crystal, system, method, remark, result
"Si(100)-(2×1) slab fully Cl-capped at the dimers, one Cl per dimer atom", "etch step (*Si)2(*SiCl)Si• + HBr(g) → (*Si)2(*SiCl)SiBr + H(g) (the dangling bond taking Br from HBr), A = 1.18 nm² per surface cell", transition-state theory on r²SCAN+rVV10, this method missed its lab check on barriers; semilocal DFT tends to lower or remove radicals' barriers, "log10 of the rate of crossing the barrier in s⁻¹ (from the gas at 1 Torr, per free site, 25 °C) -0.1; log10 of the rate of crossing the barrier in s⁻¹ (from the gas at 1 Torr, per free site, 250 °C) 1.7; log10 of the rate of crossing the barrier in s⁻¹ (from the gas at 1 Torr, per free site, 600 °C) 2.8; log10 of the rate constant of crossing the barrier in s⁻¹ (from the adsorbed state, 25 °C) 5.6; log10 of the rate constant of crossing the barrier in s⁻¹ (from the adsorbed state, 250 °C) 8.8"
amorphous SiO2 with 1.4 free OH per nm², "etch step (*O)3SiF + HCl(g) → (*O)2SiClF + *OH (HCl breaking the Si-O back bond), at the Si that starts bonded to F at 1.58, O at 1.62, O at 1.64 and O at 1.66 Å, whose 1.66 Å bond breaks, 1.45 nm² cell", transition-state theory on RPBE//r²SCAN+rVV10, "r2SCAN+rVV10 missed its lab check on barriers; one patch of a glass that a learned potential made; one site of one small amorphous model; the surface is metastable, as it has a lower form", "log10 of the rate of crossing the barrier in s⁻¹ (from the gas at 1 Torr, per free site, 25 °C) -20.9; log10 of the rate of crossing the barrier in s⁻¹ (from the gas at 1 Torr, per free site, 250 °C) -10.9; log10 of the rate of crossing the barrier in s⁻¹ (from the gas at 1 Torr, per free site, 600 °C) -5.6"
Si0.5Ge0.5(100)-(2×1) with one F per dimer atom, "etch step F2(g) → F (on a further Si) + F (on its neighbour Ge and a further Si), with the surface's Ge-Si parted (the first reaction of F2 near the Ge-Ge back bond of (*Ge)GeF3; once the site has reacted with 2 F2), A = 1.22 nm² per surface cell", transition-state theory on rev-vdW-DF2//r²SCAN+rVV10, r2SCAN+rVV10 missed its lab check on barriers; another bond may react more easily; one random arrangement of the alloy; the saddle may be that of another motion, "log10 of the rate of crossing the barrier in s⁻¹ (from the gas at 1 Torr, per free site, 25 °C) 3.5; log10 of the rate of crossing the barrier in s⁻¹ (from the gas at 1 Torr, per free site, 250 °C) 3.4; log10 of the rate of crossing the barrier in s⁻¹ (from the gas at 1 Torr, per free site, 600 °C) 3.5"
otherwise H-terminated Ge(110), "reaction PH3(g) → PH2* + H* (dissociative adsorption) at two bonded surface atoms (bare Ge and bare Ge), lateral cell area of 1.36 nm²", transition-state theory on HSE06-D3(BJ)//r²SCAN+rVV10 with a ωB97M-V cluster correction, r2SCAN+rVV10 missed its lab check on barriers, "log10 of the rate of crossing the barrier in s⁻¹ (from the gas at 1 Torr, per free site, 300 °C) -0.5; log10 of the rate of crossing the barrier in s⁻¹ (from the gas at 1 Torr, per free site, 400 °C) -0.1; log10 of the rate of crossing the barrier in s⁻¹ (from the gas at 1 Torr, per free site, 500 °C) 0.2; log10 of the rate constant of crossing the barrier in s⁻¹ (from the adsorbed state, 300 °C) 2.6; log10 of the rate constant of crossing the barrier in s⁻¹ (from the adsorbed state, 400 °C) 4.1; log10 of the rate constant of crossing the barrier in s⁻¹ (from the adsorbed state, 500 °C) 5.1"